Simulation summary

In2Ga2As3Sb (space group Amm2), on the lattice of In2Ga2P3Sb by hybrid DFT (HSE06) -> calculated minimum direct energy gap 0.359 eV
Al2SiS (space group I-42d), -1% uniaxial strain along [100] by DFT (LDA) -> calculated minimum direct energy gap 1.476 eV
CNH₆F (space group R3m), ε_biax = +0.5% in the (0001) plane by DD-r2SCANH -> calculated minimum direct energy gap 11.78 eV
Rb₂CdF₄ (space group I4/mmm), ε_biax = +0.8% in the (001) plane by r2SCAN+D3(BJ)-ATM -> calculated minimum direct energy gap 5.670 eV
ordered Hg₀.₆Zn₀.₄Se (space group R3m) by HISS+SOC -> calculated minimum direct energy gap 0.592 eV
ordered Ba₂CuAs₀.₅P₀.₅ (space group P2/m) by hybrid DFT (HSE06) -> calculated minimum direct energy gap 1.193 eV
Zn₃Cd₃SeTe₅ (space group P3m1) by DFT-PBEsol -> calculated minimum direct energy gap 0.271 eV
half-Heusler NbIrGe (space group F4̄3m), uniaxial strain ∥ [111]: +3%, transverse dimensions constant by r2SCAN50 -> calculated minimum direct energy gap 4.345 eV